Computed values

- D022 TiAl₃ in I4/mmm: HSE06 hybrid DFT electronic density of states near the Fermi level (within about 0.4 eV) 0.343 states/eV per atom
- ordered Ga₀.₅Al₀.₅Sb in I4̄2d, Ti-on-Al substitution (TiAl), 1-in-10 replacement: r2SCAN meta-GGA lattice parameter a 6.177 Å, unit-cell parameter c 12.29 Å, mean distance between the dopant and its 4 nearest neighbours 2.725 Å, relative change in volume per atom 0.532 %
- Ta₅S₈, Nb-on-Ta substitution (NbTa) (site 1 of 3) in a sheet, 1-in-10 replacement: HSE06 hybrid DFT (remark: doubtful: this k-mesh is coarse for a metal) electron work function 6.06 eV
- Au₃InGaSb in P2₁/m: r2SCAN+D3(BJ) (remark: doubtful: it includes the strain energy of another functional's geometry) enthalpy of formation -0.13 eV per atom
- ordered PtS₀.₂₅SeTe₀.₇₅ in Pm, ultrathin sheet, number of layers: 1: HSE06+D3(BJ) calculated energy band gap 0.81 eV
- MgCr5S8 in I-4m2: HSE06 hybrid DFT electronic density of states near the Fermi level (within about 0.4 eV) 0.012 states/eV per atom, maximum local spin moment 3.395 μB
- PtCuAl₃ in P3m1, (112̄0)-oriented surface, t_film = 6.3 Å: r2SCAN meta-GGA electron work function 4.68 eV
- ZrFe₄Si₂ in P4₂/mnm, (001)-oriented surface, t_film = 5.5 Å: DFT (PBEsol) specific surface energy 2.91 J/m²
- Co₂HfSiGe in Cmcm: DFT (PBEsol) (remark: doubtful: it relaxed to a cell whose proportions differ from the given one's by over 8%) average volume per atom 13.5 Å3/atom
- SnSi₄CGe₄ in P1: PET-MAD-S 1.6 (machine-learned potential) average volume per atom 19.7 Å3/atom
- Mg₉In₄ in I4/m, Ca-on-Mg substitution (CaMg) (site 3 of 3), 1-in-27 replacement: PET-OMAD-S (machine-learned potential) energy of substitution -0.34 eV
- ScZr4TiSi4 in P4/m, Ga substituting for Si, 1 in 16: DFT-LDA electronic density of states near the Fermi level (within about 0.4 eV) 0.857 states/eV per atom
- SrBi2HfO6 in R3, Sb substituting for Bi (site 2 of 2), 1 in 6: optB88-vdW calculated largest gap near EF 2.988 eV, calculated E_gap (HOMO-LUMO) 2.988 eV
- K₂MgH₃F in Immm, (001)-oriented surface, t_film = 13.3 Å: HSE06 hybrid DFT calculated smallest valence-to-conduction band gap at the same k-point 3.981 eV
- ordered LaP₀.₈Sb₀.₂ in C2/m, neutral La-site vacancy (VLa) (next to 6 P), supercell of 30 atoms: r2SCAN+SOC electronic density of states near the Fermi level (within about 0.4 eV) 0.510 states/eV per atom
- SrFeGa₄ in Pmma, Ge-on-Ga substitution (GeGa) (4-fold site), 1-in-16 replacement: DFT (PBEsol) (remark: doubtful: a label or description may not fit the structure that was computed) energy of substitution -0.09 eV
- D022 VAl₃ in I4/mmm, Sc-on-Al substitution (Sc_Al) (site 1 of 2), 1-in-27 replacement: MS-PBEl (remark: doubtful: it includes the strain energy of another functional's geometry) energy of substitution 0.52 eV
- WInO₄ in P2₁/c: HSE06 hybrid DFT electronic density of states near the Fermi level (within about 0.4 eV) 0.317 states/eV per atom
- Cd₅Zn₂S₇ in P1, Al-on-Cd substitution (AlCd) (site 5 of 5), 1-in-10 replacement: r2SCAN+rVV10 energy of substitution 0.24 eV
- Cs₂TeCl₄Br₂ in I4/mmm, (100)-oriented surface, t_film = 11.3 Å: DFT (PBEsol) calculated smallest valence-to-conduction band gap at the same k-point 2.508 eV
- TaWMoSe₆ in Cm, ultrathin sheet, 2L: HSE06+D3(BJ) calculated energy band gap 0.00 eV
- K₃Au₃As₂ in R3̄m, neutral antisite Au on the As sublattice (AuAs), supercell size: 32 atoms, reference: pure elements: SevenNet-l3i5 (machine-learned potential) E_f 1.13 eV
- Y₂Cr₂C₃ in C2/m: r2SCAN meta-GGA calculated energy band gap 0.00 eV
- Pb2SnSeTe2 in P3m1, (11-20) surface, 6.7 Å film: HISS+SOC conduction band minimum below the vacuum level 4.03 eV
- FeZn2 in I41/amd: MACE-MPA-0 (machine-learned potential) (remark: without LO-TO splitting) maximum zone-center phonon frequency (no LO-TO splitting) 217 cm-1
- IrBiO₄ in P2₁/c, (001)-oriented surface, t_film = 7.3 Å: HSE06 hybrid DFT (remark: doubtful: it includes the strain energy of another functional's geometry) specific surface energy 0.71 J/m²
- Al₄N₂AsP in Cc: SevenNet-l3i5 (machine-learned potential) enthalpy of formation -0.69 eV per atom
- ScO₂ in C2/m, Mg-on-Sc substitution (MgSc), 1-in-8 replacement: PET-OMat-S (machine-learned potential) energy of substitution 4.05 eV
- ZnAc₂O₄ in I4/mmm: r2SCAN meta-GGA average volume per atom 14.9 Å3/atom
- ordered In₀.₂Al₀.₈P₀.₂Sb₀.₈ in I4̄, (100)-oriented surface, t_film = 19.2 Å: r2SCAN meta-GGA average nearest-neighbor distance 2.569 Å, film thickness (nucleus to nucleus) 18.56 Å, shortest interatomic distance d_min 2.390 Å
- ZrPd₂ in I4/mmm, neutral Zr-site vacancy (VZr), 27-atom supercell, Pd-rich conditions: r2SCAN meta-GGA (remark: doubtful: it includes the strain energy of another functional's geometry) E_f 1.60 eV
- Y₂IrNi in P2₁/m, (100)-oriented surface, t_film = 5.2 Å: HSE12+SOC electron work function 2.67 eV